Calculated properties

Formula  Space group  System  measured  Theory  Remark  Result
first transition state in the aqueous cleavage of the Si-C bond of SiF3-CH3 (a cluster model of a low-k organosilicate) by water (helped by NH3)  -  3 further explicit waters, etchant at 1 mol/L, associative path; at this point: Si-O forms and H transfer  -  ωB97M-V/SMD//B3LYP-D4  -  Si-C Wiberg bond order (bond to the leaving group) 0.85; central Si atomic charge (IAO) 2.01 e; partial charge on the leaving carbon from intrinsic atomic orbital analysis -0.96 e; Si-O Wiberg bond order (forming bond) 0.06
amorphous In-Ga-Zn oxide (In:Ga:Zn = 2:3:1)  -  Ga atom (bonded to 5 O; 3.21 Å from the defect) at an O vacancy holding one H (charge -1; as H on metal; the missing O was bonded to 1 In and 2 Ga; nearest metals Ga at 2.0 Å, In at 2.1 Å, Ga at 2.2 Å, Ga at 2.6 Å and Ga at 3.4 Å)  -  HSE06 on r²SCAN geometries  such values missed their lab check; a learned potential made the glass; it may ionize in a larger cell; metals trap two of the electrons, and in HSE06 such forms are almost never as stable as charge +1  ⁷¹Ga C_Q -19.1 MHz
CH3CH2CH3 adsorbed on Ru(10-11)  -  -  -  r²SCAN+rVV10//rev-vdW-DF2  the same calculation in rev-vdW-DF2 missed its lab check on binding energies  harmonic Gibbs free energy of adsorption at 10 Pa and 200 °C 0.47 eV; harmonic Gibbs free energy of adsorption at 10 Pa and 300 °C 0.69 eV; harmonic Gibbs free energy of adsorption at 10 Pa and 400 °C 0.91 eV
quartz (silicon(IV) oxide)  P3₂21  B on the Si site neighboring As on the Si site, charge 0, atom: As with 4 O at 1.64 to 1.71 Å, part of the defect  -  PBEsol ΔSCF on r²SCAN geometries  such values missed their lab check  As 3d core-level binding energy shift relative to substitutional As on the Si site in charge state +1 -1.49 eV
H at the Σ9 (114)[1-10] symmetric tilt grain boundary in bcc W  -  one solute atom per 0.85 nm²  -  GGA-PBEsol  the same calculation in r2SCAN missed its lab check  min E_seg vs. interstitial solute in bulk W (E_seg < 0: segregation favored) -1.12 eV
Ga₂O₃ in the amorphous state  -  Ga atom (bonded to 5 O; 2.51 Å from the defect) at interstitial H (charge -1; as a hydroxyl; nearest metals Ga at 2.4 Å, Ga at 2.5 Å, Ga at 2.5 Å, Ga at 2.6 Å and Ga at 2.9 Å)  -  HSE06 on r²SCAN geometries  such values missed their lab check; a learned potential made the glass; metals trap two of the electrons, and in HSE06 such forms are almost never as stable as charge +1  ⁷¹Ga C_Q 7.2 MHz
In-Ga-Zn oxide (amorphous, 1:1:2 metal atomic ratio)  -  O atom (bonded to 1 In, 1 Ga and 1 Zn; 3.56 Å from the defect) at an O vacancy holding one H (charge -1; as H on metal; the missing O was bonded to 2 Ga and 1 Zn; nearest metals In at 1.8 Å, Zn at 2.1 Å, Ga at 2.7 Å, In at 3.0 Å and Ga at 3.1 Å)  -  LAK on r²SCAN geometries  such values missed their lab check; a learned potential made the glass; it may ionize in a larger cell; metals trap two of the electrons, and in HSE06 such forms are almost never as stable as charge +1  ¹⁷O C_Q 4.54 MHz
an isolated pair of neutral V and Ta atoms  -  lowest electronic state found, head-on collision, by centre-of-mass energy  -  scalar-relativistic PBE0  not checked against measurements; lacks spin-orbit coupling, which matters here  distance of closest approach at 1 eV 1.629 Å; distance of closest approach at 3 eV 1.557 Å; distance of closest approach at 10 eV 1.425 Å; distance of closest approach at 30 eV 1.255 Å; distance of closest approach at 100 eV 1.036 Å
orthorhombic Pd₂Zn  Pnma  r2SCAN cell and atomic positions, with c > a > b  -  LAK + Boltzmann transport with a constant mean free path  the same calculation in r2SCAN missed its lab check  effective carrier density derived from the magnitude of the averaged Hall coefficient at 295 K 2.87 ×10²² cm⁻³; Hall mobility at 295 K divided by the mean free path in nm 1.26 cm² V⁻¹ s⁻¹
gas-phase reaction BMe2(hmds) → BMe2 + hmds  -  hmds: bis(trimethylsilyl)amido  -  a collision-limit estimate on r²SCAN-D4//PBE0-D3(BJ)  not checked against measurements  log10(k∞,max/s⁻¹) at 200 °C -32.5; log10(k∞,max/s⁻¹) at 300 °C -23.1; log10(k∞,max/s⁻¹) at 400 °C -16.5
transfer of PF₃ from adsorbed Rh(PF₃) to the Rh(211) surface, leaving a Rh adatom  -  -  -  harmonic transition-state theory on r²SCAN+rVV10//rev-vdW-DF2  the same calculation in rev-vdW-DF2 missed its lab check on barriers; no saddle, as the path falls straight to the products; the slab's lower magnetic state isn't used  log10(kf/s⁻¹) at 200 °C 11.8; log10(kf/s⁻¹) at 300 °C 11.9; log10(kf/s⁻¹) at 400 °C 12.0; log10 of the reverse rate coefficient in s⁻¹ per surface site at 300 °C, for unit coverages of the reacting species 11.1
ZrB2  P6/mmm  AlB2-type structure, in shear on (10-10) along [-12-10], other stresses relaxed  -  r²SCAN  -  E_strain at shear strain γ = 1.4% 1.6 meV/atom; E_strain at shear strain γ = 3.5% 10.2 meV/atom; E_strain at shear strain γ = 7% 40.5 meV/atom; E_strain at shear strain γ = 10.5% 89.7 meV/atom; E_strain at shear strain γ = 14% 154.9 meV/atom; E_strain at shear strain γ = 17.5% 228.6 meV/atom
the gas-phase dissociative electron attachment e⁻ + SiCl(OSiH3) → Si(OSiH3) + Cl⁻  -  -  -  ωB97M-V//ωB97X-D3(BJ)  not checked against measurements  thermodynamic energy threshold E_thr at 0 K 1.18 eV
wurtzite zinc monoxide  -  Zn vacancy neighboring F on the O site, charge +1, spin 1, about Cs symmetry, nucleus: Zn with 4 O at 1.94 to 2.00 Å, 2.0 Å from the atom with the most spin, mean of 2 alike  -  PBEsol on HSE06 geometries  the isotropic part lacks core polarization  isotropic part of the zinc-67 hyperfine coupling -7.52 MHz; b(⁶⁷Zn) (hyperfine convention A∥ = a + 2b) -0.93 MHz
amorphous InGaZnO4 (cooled at 3 K/ps)  -  Ga atom (bonded to 4 O; 3.18 Å from the defect) at an O vacancy (charge +2; the missing O was bonded to 1 In, 1 Ga and 1 Zn; nearest metals Zn at 2.2 Å, Ga at 2.5 Å, In at 2.7 Å, Ga at 3.2 Å and In at 3.4 Å)  -  LAK on r²SCAN geometries  such values missed their lab check; a learned potential made the glass  ⁷¹Ga C_Q 18.6 MHz
diamond (carbon)  -  substitutional La, chemical potentials referenced to the elemental phases  -  HSE  not converged with the cell's size; a hybrid suits this metal reservoir poorly; not checked against measurements  energy of defect formation with the Fermi level at the gap centre 20.72 eV; defect charge state q (EF at midgap) 0.00 e; defect formation energy ΔHD,q (q = +2, EF = EV) 18.55 eV; defect formation energy ΔHD,q (q = +1, EF = EV) 18.58 eV; defect formation energy ΔHD,q (q = 0, EF = EV) 20.72 eV; defect formation energy ΔHD,q (q = -1, EF = EV) 23.48 eV
tetragonal La₃Ga₄Cl  I4/mcm  structure optimized with r2SCAN  -  r²SCAN  -  average Fermi velocity 4.71 ×10⁵ m/s
D022 Al3Ti  I4/mmm  -  formation enthalpy -142.3 kJ/mol, or -0.3687 eV/atom (γ)  rev-vdW-DF2 in VASP  -  ΔEf -0.40 eV/atom
monoclinic P21/c Hf₀.₅Zr₀.₅O₂ co-doped with La (12.5%) and W (6.25%) on the cation sublattice  -  σ = 0, single SQS configuration, Hf₁₃Zr₁₃La₄W₂O₆₄  -  r²SCAN+rVV10  the monoclinic phase is strongly distorted  ρ 7.774 g cm⁻³; effective polar phonon wavenumber 243 cm^-1
Si(001)-2×1 surface without adsorbates  -  gain peak (mostly the scissor of PH2 bonded to Si) in the infrared difference spectrum (after less before, reacting groups only, field normal to the surface, 20 cm-1 line width) of the step PH3(g) → PH2* + H* (at the two atoms of one dimer (bare Si and bare Ge)), cell area 2.4 nm²  -  r²SCAN+rVV10  not checked against measurements; this method's intensities are noisy on Si and Ge, and weak ones by twofold or more; the product may have lower forms  gain in integrated IR intensity per cell, taken as that of one line of matching height 2.5 km/mol
amorphous Si3N4 with 4.3 NH2 and 4.3 NH per nm², carrying the product of Mo(C6H6)2 → Mo(C6H6)* + C6H6  -  reaction Mo(C6H6)* + H2 → MoH(C6H6)* + H* (with that H on an atom that held the fragment, with further changes of bonds), 1.16 nm² surface unit cell, gas-phase pressure of 10 Pa  -  transition-state theory on rev-vdW-DF2//r²SCAN+rVV10  not checked against measurements; a lower path may exist; its edge-sharing tetrahedra may be unusually reactive; one patch of a glass that a learned potential made; other bonds change too; the precursor's own reaction is doubtful; the slab has a lower form  base-10 logarithm of the reverse rate coefficient in s⁻¹ at 250 °C 2.4
alpha-Al2O3  R-3c  interstitial O next to interstitial O, charge +1, spin 1/2, about C1 symmetry, nucleus: Al with 6 O at 1.77 to 2.16 Å, 2.85 Å from the atom with the most spin  -  DD-PBE0 on HSE06 geometries  the isotropic part lacks core polarization  ²⁷Al Fermi contact coupling A_iso -5.79 MHz; axial hyperfine coupling constant b of ²⁷Al with A∥ = a + 2b 0.99 MHz
porous organosilicate glass (SiCOH) with two methyl groups to three Si (modelled as Si27C18O45H54)  -  one H2O molecule, at one cell's bottleneck, centred 2.62 Å from the nearest atom of the undisturbed glass, closest contact H to H 2.50 Å  -  transition-state theory on r²SCAN+rVV10  this method missed its lab check on average over such films; the glass is a bond-switching model; one of the path's saddles is unconfirmed, so the barrier may be too low; uncertain by an order of magnitude or more; a real film may be far more permeable  log₁₀[P/(mol m⁻¹ s⁻¹ Pa⁻¹)] (that cell, dilute gas, 200 °C) -11.0; log₁₀[P/(mol m⁻¹ s⁻¹ Pa⁻¹)] (that cell, dilute gas, 400 °C) -11.5
m-HfO₂(001)/a-SiO₂ heterostructure  -  O vacancy with added 2 H (charge 0; 0.3 Å into the amorphous SiO2 from the interface; nearest its centre are O at 1.8 Å, H at 2.0 Å and O at 2.2 Å) in a stack  -  PBEsol on HSE06 geometries  atoms' shifts narrowly missed their lab check; one small model of the interface; atoms move off their sites  change in O 1s binding energy on introducing the defect (initial-state model, single atom, lower in value of 2 kinds of site 4.1 Å from the defect centre) -0.05 eV; defect-induced O 1s BE shift without final-state effects (one atom 4.1 Å from the defect center, higher signed value of the 2 site types there) 0.17 eV; defect-induced initial-state O 1s core-level shift for one atom 4.2 Å from the defect center -0.02 eV; defect-induced initial-state O 1s core-level shift for one atom 4.4 Å from the defect center -0.33 eV; defect-induced initial-state O 1s core-level shift for one atom 4.6 Å from the defect center 0.03 eV; defect-induced initial-state O 1s core-level shift for one atom 4.9 Å from the defect center 0.06 eV